Computed values

α-Al2O3 (space group R-3c), Si on Al's site next to Y on Al's site, charge -1 by r2SCAN (remark: such values missed their lab check, which had only other elements) -> initial-state Al 2p binding-energy shift from the perfect crystal (mean over 2 atoms 2.9 Å from the defect's centre) -0.51 eV, initial-state Al 2p binding-energy shift from the perfect crystal (mean over 3 atoms 3.1 Å from the defect's centre) -0.84 eV
AlAs (aluminum arsenide), O–O complex (O_As–O_As), q = +2 by r2SCAN (remark: such values missed their lab check, which had only other elements; one k-point can split like atoms by about 0.3 eV) -> initial-state Al 2p binding-energy shift from the perfect crystal (one atom 1.2 Å from the defect's centre) 1.88 eV, initial-state Al 2p binding-energy shift from the perfect crystal (mean over 4 atoms 2.7 Å from the defect's centre) 1.20 eV, initial-state Al 2p binding-energy shift from the perfect crystal (mean over 2 atoms 5.0 Å from the defect's centre) 1.08 eV
wurtzite AlN (space group P63mc), O on N's site next to Sc on Al's site, charge -1 by r2SCAN (remark: such values missed their lab check, which had only other elements) -> initial-state Al 2p binding-energy shift from the perfect crystal (mean over 2 atoms 2.2 Å from the defect's centre) -0.18 eV, initial-state Al 2p binding-energy shift from the perfect crystal (one atom 2.4 Å from the defect's centre) -1.18 eV, initial-state Al 2p binding-energy shift from the perfect crystal (one atom 2.5 Å from the defect's centre) -0.47 eV, initial-state Al 2p binding-energy shift from the perfect crystal (mean over 2 atoms 3.7 Å from the defect's centre) -0.47 eV